Computed values

- BaSnNCl (space group R3m, #160): GGA-PBEsol (remark: doubtful) electron band mass 0.36 m_e
- SrPbHf2O6 (strontium lead hafnium oxide) (space group P4/mmm, #123): r²SCAN (remark: doubtful) electron band mass 0.81 m_e